## RbAgF2 in #166
HSE results
calculated band gap: 4.26 eV

## Y5In in #123
r²SCAN+rVV10 results
calculated band gap: 0.00 eV

## LiSbTe2 in #99
HSE results
formation energy: -0.48 eV per atom

## HgAsOSe in #5
TM results
formation energy: -0.49 eV per atom

## Mg3BeTe4 in #215
PET-OMat-S+D3(BJ) (machine-learned potential) results
volume: 29.9 Å³ per atom

## Sr2SnO2SeS in #8, biaxial ε∥ = -0.5%, (100) plane
PET-OMAD-S (machine-learned potential) results
energy relative to the unstrained cell: 0.318 meV/atom
mean in-plane stress, positive in tension: -0.541 GPa

## IrRuCu2Al4 in #156
GGA-PBEsol results
remark: without LO-TO splitting
highest zone-center phonon: 387 cm⁻¹

## HgZn4SeTe4 in #8, biaxial ε∥ = +0.75%, (001) plane
Stillinger-Weber (force field) results
lowest optical phonon at the zone centre (negative if imaginary): 41.92 cm⁻¹

## Ti2SnS6 in #164
rVV10 results
lowest optical phonon at the zone centre (negative if imaginary): 23.32 cm⁻¹

## HgZnTe2 in #160
Stillinger-Weber (force field) results
volume: 30.9 Å³ per atom

## K3F2Br in #71, [100] axis strained uniaxially by +4.5%
HSE results
calculated band gap: 5.79 eV

## Ti3CuRh2 in #123
PET-OMat-S (machine-learned potential) results
volume: 14.8 Å³ per atom

## ScCuSi in #194, +1.6% equibiaxial strain in (0001), other strain components zero
r²SCAN results
density of states within about 0.2 eV of the Fermi level: 0.387 states/eV per atom
energy relative to the unstrained cell: 7.964 meV/atom
mean in-plane stress, positive in tension: 4.905 GPa

## Zn2Sn2P3Sb in #5
r²SCAN results
electron effective mass: 0.07 electron masses

## Sc2HfCu in #123
vdW-DF3-opt2 results
density of states within about 0.2 eV of the Fermi level: 1.031 states/eV per atom
mean Fermi velocity: 2.769 10⁵ m/s

## PrSeF in #129
r²SCAN results
magnetic moment: 0.67 μB per atom

## GaAlN2 in #8, [100] axis strained uniaxially by +0.75%
GGA-PBEsol results
remark: without LO-TO splitting
highest zone-center phonon: 698 cm⁻¹

## LaBiV2O8 in I-4m2
PBE0 results
remark: doubtful: it includes the strain energy of another functional's geometry
energy of mixing from BiVO4 and LaVO4 in the I41/amd structure: 5.136 meV/atom

## Zr2Se in #194
HSE results
calculated band gap: 0.00 eV

## ScTe in P4/nmm
GGA-PBEsol results
calculated band gap: 0.00 eV

## KCe2FeO6 in R-3
CHGNet 0.3.0+D3(BJ) (machine-learned potential) results
bulk modulus: 63 GPa

## Zr2TiHfO8 in #21, in the Zr2TiGeO8 lattice
TPSS results
calculated band gap: 3.28 eV

## δ-Al3Ni2 in #164
MEAM (force field) results
lowest optical phonon at the zone centre (negative if imaginary): 202.0 cm⁻¹

## V4SiSe8 in #216
PET-OMat-S (machine-learned potential) results
remark: without LO-TO splitting
highest zone-center phonon: 357 cm⁻¹